First-principles data

1. tetragonal Ga₆Sr (101) in No. 125, 11.9 Å film: HSE06 (remark: doubtful: it includes the strain energy of another functional's geometry) surface energy per unit area 0.73 J/m2
2. tetragonal NbHf₂CN₂ (110) in No. 107, 11.2 Å film: r2SCAN surface energy per unit area 1.60 J/m2
3. orthorhombic CoAuK₂O₄ (010) in No. 38, 8.8 Å film: SevenNet-0+D3(BJ) (machine-learned potential) surface energy per unit area 0.35 J/m2
4. orthorhombic W₃In₂O₁₂ (100), 13.5 Å film: PET-MAD-S 1.6 (machine-learned potential) surface energy per unit area 0.38 J/m2
5. tetragonal CuPt₄ (110) in No. 87, 8.6 Å film: HSE06 (remark: doubtful: it includes the strain energy of another functional's geometry) surface energy per unit area 2.27 J/m2
6. Hg2ZnS3 in Cmc21, (100) surface, 18.1 Å film: PBEsol+SOC (remark: doubtful: it includes the strain energy of another functional's geometry) surface energy per unit area 0.23 J/m2
7. tetragonal Ag₂KPSe₄ (100) in No. 121, 13.7 Å film: r2SCAN surface energy per unit area 0.18 J/m2
8. NiAs-type AlP in P63/mmc, (10-10) surface, 18.6 Å film: HSE06 (remark: doubtful: it includes the strain energy of another functional's geometry) surface energy per unit area 1.17 J/m2
9. hexagonal Al₃ZnMg₃Ge₂ (101̄0) in No. 189, 5.8 Å film: r2SCAN-L (remark: doubtful: it includes the strain energy of another functional's geometry) surface energy per unit area 0.82 J/m2
10. hexagonal In₃Ti₄ (101̄0) in No. 176, 13.8 Å film: r2SCAN+D3(BJ)-ATM (remark: doubtful: it includes the strain energy of another functional's geometry) surface energy per unit area 2.03 J/m2
11. orthorhombic BaAsF (001) in No. 63, 10.7 Å film: r2SCAN surface energy per unit area 0.43 J/m2
12. orthorhombic GaAuCa₂ (010) in No. 38, 4.1 Å film: HSE06 (remark: doubtful: it includes the strain energy of another functional's geometry) surface energy per unit area 0.66 J/m2
13. rhombohedral Ca₄Se₃ (101̄1) in No. 166, 7.1 Å film: SevenNet-l3i5 (machine-learned potential) surface energy per unit area 0.70 J/m2
14. rhombohedral Pd₆Y₂B (0001) in No. 166, 13.9 Å film: HSE06 (remark: doubtful: it includes the strain energy of another functional's geometry) surface energy per unit area 1.32 J/m2
15. BaCo2B2 in I4/mmm, (100) surface, 12.6 Å film: HSE06 (remark: doubtful: it includes the strain energy of another functional's geometry) surface energy per unit area 1.85 J/m2
16. tetragonal Fe₄RuZr₅ (110) in No. 123, 6.7 Å film: HSE06 (remark: doubtful: it includes the strain energy of another functional's geometry) surface energy per unit area 1.70 J/m2
17. orthorhombic Ga₅Co₂La (100) in No. 71, 9.9 Å film: r2SCAN+rVV10 surface energy per unit area 1.60 J/m2
18. orthorhombic Li₂CsSb (100) in No. 59, 4.8 Å film: r2SCAN+SOC (remark: doubtful: it includes the strain energy of another functional's geometry) surface energy per unit area 0.36 J/m2
19. cubic BaKSb (110) in No. 216, 17.3 Å film: LAK (remark: doubtful: it includes the strain energy of another functional's geometry) surface energy per unit area 0.39 J/m2
20. orthorhombic BiSc₅Te₄ (010) in No. 71, 11.7 Å film: HSE06 (remark: doubtful: it includes the strain energy of another functional's geometry) surface energy per unit area 0.25 J/m2
21. HfAlC2 in P4/mmm, (110) surface, 9.0 Å film: HISS (remark: doubtful: it includes the strain energy of another functional's geometry) surface energy per unit area 1.35 J/m2
22. rhombohedral PdIr₂Fe (112̄0) in No. 166, 5.4 Å film: r2SCAN (remark: doubtful: it includes the strain energy of another functional's geometry) surface energy per unit area 2.51 J/m2
23. monoclinic Al₃Cu₄Ir₃ (100) in No. 10, 22.5 Å film: r2SCAN+SOC (remark: doubtful: it includes the strain energy of another functional's geometry) surface energy per unit area 1.93 J/m2
24. trigonal In₂AgAuNi (112̄0) in No. 156, 6.6 Å film: MACE-MPA-0 (machine-learned potential) surface energy per unit area 0.68 J/m2